* ZnCoSr$_2$O$_2$Se$_2$ (Cm), S$_\text{O}$ (next to 1 Zn), 1 in 8: GAM net spin magnetic moment per cell 0.001 Bohr magnetons, largest local magnetic moment (spin contribution) 2.252 Bohr magnetons
* MoK$_2$O$_2$S$_2$ (C2/c), Mo$_\text{i}^{0}$, 28-atom cell, from the pure elements: AM05 (remark: doubtful: it includes the strain energy of another functional's geometry) formation energy E$_f$ 3.66 eV
* FeMnTi$_2$ (Fm$\bar{3}$m): DFT-r2SCAN (remark: doubtful) unit-cell parameter a 5.920 Å, mass density 6.612 g cm⁻³, mean nearest-neighbour distance 2.563 Å, min. internuclear distance 2.563 Å
* Co$_4$CaAs$_2$ (P4$_2$/mnm): DFT-HSE06 (remark: doubtful: the cells may be in different spin or electronic states, so their differences needn't come from the stated change) largest local magnetic moment (spin contribution) 1.903 Bohr magnetons
* GdZnAsO (P4/nmm), neutral Zn vacancy, 32-atom cell: DFT-r2SCAN calculated largest eigenvalue gap in the neighborhood of the Fermi level 1.378 eV, calculated HOMO-LUMO energy gap ΔE$_{HL}$ 0.000 eV
* Au$_5$Hf$_3$ (110) (P4/mmm), 4.9 Å film: DFT (LDA) (remark: doubtful: it includes the strain energy of another functional's geometry) specific surface energy 1.85 J m⁻²
* SnFr$_2$I$_4$, slab model of the (100) surface, about 12 Å thick (on the ordered crystal's own axes), with Cl for the outermost I: HISS conduction band minimum below the vacuum level 2.76 eV
* Au$_2$PdNi$_3$Ta$_2$ (C222): DFT-PBEsol longitudinal sound velocity v$_l$ (polycrystalline) 4.606 km s⁻¹, shear sound speed (polycrystalline) 2.133 km s⁻¹, elastic Debye temperature θ$_D$ 295.9 K
* Hf3Ti2S4Se6, Ga substituting for Ti (next to 1 S and 5 Se) in a sheet, 1 in 4: DFT-r2SCAN vacuum work function 6.32 eV
* RhIr$_2$ (100) (I4/mmm), 5.4 Å film: EV93 vacuum work function 4.34 eV
* CuMgCa (110) (P2$_1$/c), 8.3 Å film: DFT-r2SCAN mean nearest-neighbour distance 2.694 Å, extent of the slab's atomic coordinates along the surface normal 7.479 Å, min. internuclear distance 2.448 Å
* GaZnFe$_4$C$_2$ (P$\bar{6}$m2): OFR2 near-Fermi-level density of states (DOS, window half-width ≈ 0.4 eV) 0.616 states/eV per atom, spin polarization around the Fermi energy -53.23 %, largest local magnetic moment (spin contribution) 1.439 Bohr magnetons
* Cs2VF6 (Fm-3m): DFT-r2SCAN (remark: doubtful: the run may have ended in a false, metastable or unconverged electronic or spin state) largest local magnetic moment (spin contribution) 0.870 Bohr magnetons
* rubidium lithium aluminum hydride (Rb2LiAlH6) (Fm-3m, cubic), K at the Rb position, 1/8 substitution: PET-OMat-S (machine-learned potential) substitutional energy -0.15 eV
* V$_3$C (Cmcm): DFT-HSE06 calculated band gap 0.00 eV
* Sc3Si (Pnma), (001) surface, 8.4 Å film: DFT-PBEsol vacuum work function 3.13 eV